{"compound": "fcc Ca", "space_group": "Fm-3m", "measured": "shear modulus = 7.5 GPa (fcc), Young's modulus = 20.7 GPa, C11 = 27 GPa, C12 = 18 GPa, C44 = 16 GPa", "method": "LDA", "DOS within ~0.4 eV of E_F [states/eV per atom]": 1.188, "modulus of rigidity (Hill average) [GPa]": 7.70, "E_Hill [GPa]": 20.35, "c11 [GPa]": 23.78, "c12 [GPa]": 16.65, "c44 [GPa]": 12.80}
{"compound": "rock-salt HfC", "space_group": "Fm-3m", "method": "PBEsol+SOC", "DOS within ~0.4 eV of E_F [states/eV per atom]": 0.143}
{"compound": "bcc tantalum metal", "method": "r2SCAN", "DOS within ~0.4 eV of E_F [states/eV per atom]": 1.298}
{"compound": "GaPt3", "space_group": "I4/mcm", "method": "r2SCAN", "DOS within ~0.4 eV of E_F [states/eV per atom]": 0.511}
{"compound": "Pb3MgS4", "space_group": "Pm-3m", "method": "PBEsol", "DOS within ~0.4 eV of E_F [states/eV per atom]": 0.033, "modulus of rigidity (Hill average) [GPa]": 34.48, "E_Hill [GPa]": 87.28, "largest normal-mode wavenumber at the simulation cell's Brillouin-zone center [1/cm]": 155.6, "Hill-averaged Poisson ratio": 0.266, "longitudinal sound speed in the polycrystalline material [km/s]": 4.026}
{"compound": "Al2RhIr", "space_group": "P4/mmm", "system": "m/n superlattice, m = 1, n = 1", "method": "RPBE", "DOS within ~0.4 eV of E_F [states/eV per atom]": 0.292, "modulus of rigidity (Hill average) [GPa]": 92.32, "E_Hill [GPa]": 240.6, "isotropically averaged Drude plasma energy [eV]": 4.409, "in-plane Drude plasma frequency [eV]": 4.458, "c-axis Drude plasma frequency [eV]": 4.308}
{"compound": "rock-salt yttrium arsenide", "space_group": "Fm-3m", "method": "r2SCAN", "remark": "doubtful", "DOS within ~0.4 eV of E_F [states/eV per atom]": 0.074}
{"compound": "Ru2AlSi", "space_group": "P4/mmm", "system": "1 + 1 superlattice", "method": "PBE", "remark": "doubtful", "DOS within ~0.4 eV of E_F [states/eV per atom]": 0.427}
{"compound": "CrV3", "space_group": "Fm-3m", "method": "LDA", "DOS within ~0.4 eV of E_F [states/eV per atom]": 1.217}
{"compound": "elemental silver", "space_group": "Fm-3m", "measured": "C12 = 93 GPa (cubic, single crystal, 298 K, adiabatic), C44 = 46.1 GPa (fcc, 298 K)", "method": "PBEsol", "DOS within ~0.4 eV of E_F [states/eV per atom]": 0.277, "c12 [GPa]": 106.6, "c44 [GPa]": 54.09, "largest normal-mode wavenumber at the simulation cell's Brillouin-zone center [1/cm]": 175.8}
{"compound": "Al2RhNi", "space_group": "P4/mmm", "method": "LDA (VWN)", "DOS within ~0.4 eV of E_F [states/eV per atom]": 0.493}
{"compound": "Nb2VB6", "space_group": "R-3m", "method": "MS2", "DOS within ~0.4 eV of E_F [states/eV per atom]": 0.388}